tetragonal BaCa2Al (space group P4/mmm, tetragonal); r2SCAN; spectral width of the indefinite-permittivity range 0.14 eV; avg. Im ε_inter for λ from 800 to 2500 nm 28
CuAl (space group Cm); r2SCAN; spectral width of the indefinite-permittivity range 0.00 eV; avg. Im ε_inter for λ from 800 to 2500 nm 55
tetragonal SrMgRh (space group I4/mmm, tetragonal); r2SCAN; spectral width of the indefinite-permittivity range 0.00 eV; avg. Im ε_inter for λ from 800 to 2500 nm 32
orthorhombic Ca2Ni5Zn5 (space group Pmmm, orthorhombic); r2SCAN; spectral width of the indefinite-permittivity range 0.00 eV; avg. Im ε_inter for λ from 800 to 2500 nm 37
monoclinic Mg2In2Sn (space group C2/c, monoclinic); r2SCAN; spectral width of the indefinite-permittivity range 0.00 eV; avg. Im ε_inter for λ from 800 to 2500 nm 57
tetragonal MgNiGe (space group I4/mmm, tetragonal); r2SCAN; spectral width of the indefinite-permittivity range 0.00 eV; avg. Im ε_inter for λ from 800 to 2500 nm 24
orthorhombic SrYSi3 (space group Cmcm, orthorhombic); r2SCAN; spectral width of the indefinite-permittivity range 0.00 eV; avg. Im ε_inter for λ from 800 to 2500 nm 29
monoclinic Pt3CuB (space group C2/m, monoclinic); r2SCAN; spectral width of the indefinite-permittivity range 0.00 eV; avg. Im ε_inter for λ from 800 to 2500 nm 42
NiCu3Ga (space group Cmcm); r2SCAN; spectral width of the indefinite-permittivity range 0.00 eV; avg. Im ε_inter for λ from 800 to 2500 nm 34
hexagonal Zr5Al (space group P-62m, hexagonal); r2SCAN; spectral width of the indefinite-permittivity range 0.00 eV; avg. Im ε_inter for λ from 800 to 2500 nm 55
orthorhombic HfAu3 (space group Pmmn, orthorhombic); r2SCAN; spectral width of the indefinite-permittivity range 0.00 eV; avg. Im ε_inter for λ from 800 to 2500 nm 28
tetragonal ScZr2Zn (space group I4/mmm, tetragonal); r2SCAN; spectral width of the indefinite-permittivity range 0.00 eV; avg. Im ε_inter for λ from 800 to 2500 nm 47
orthorhombic ThIn (space group Pbcm, orthorhombic); r2SCAN; spectral width of the indefinite-permittivity range 0.00 eV; avg. Im ε_inter for λ from 800 to 2500 nm 45
AgZn3Al (space group Cm); r2SCAN; spectral width of the indefinite-permittivity range 0.00 eV; avg. Im ε_inter for λ from 800 to 2500 nm 73
BaMgPd2Ga2 (space group P-3m1); r2SCAN; spectral width of the indefinite-permittivity range 0.00 eV; avg. Im ε_inter for λ from 800 to 2500 nm 24
tetragonal Sc2RhAg (space group P4/mmm, tetragonal); r2SCAN; spectral width of the indefinite-permittivity range 0.00 eV; avg. Im ε_inter for λ from 800 to 2500 nm 19
Hf2CuN (space group Cmcm); r2SCAN; spectral width of the indefinite-permittivity range 0.00 eV; avg. Im ε_inter for λ from 800 to 2500 nm 29
Nb6MoRh (space group I4/mmm); r2SCAN; spectral width of the indefinite-permittivity range 0.00 eV; avg. Im ε_inter for λ from 800 to 2500 nm 58
rhombohedral La2Ge2Te (space group R-3m, rhombohedral); r2SCAN+rVV10; spectral width of the indefinite-permittivity range 0.00 eV; avg. Im ε_inter for λ from 800 to 2500 nm 25
monoclinic Mg2IrGe2 (space group C2/m, monoclinic); r2SCAN; spectral width of the indefinite-permittivity range 0.00 eV; avg. Im ε_inter for λ from 800 to 2500 nm 29
Li2Pt3Sb2 (space group R3m); r2SCAN; spectral width of the indefinite-permittivity range 0.00 eV; avg. Im ε_inter for λ from 800 to 2500 nm 37
Y3Pt4Ga7 (space group C2/m); r2SCAN; spectral width of the indefinite-permittivity range 0.00 eV; avg. Im ε_inter for λ from 800 to 2500 nm 48
tetragonal Ta4Ru (space group I4/m, tetragonal); r2SCAN; spectral width of the indefinite-permittivity range 0.00 eV; avg. Im ε_inter for λ from 800 to 2500 nm 52
orthorhombic CrMnZn (space group Imm2, orthorhombic); r2SCAN; spectral width of the indefinite-permittivity range 0.54 eV; avg. Im ε_inter for λ from 800 to 2500 nm 11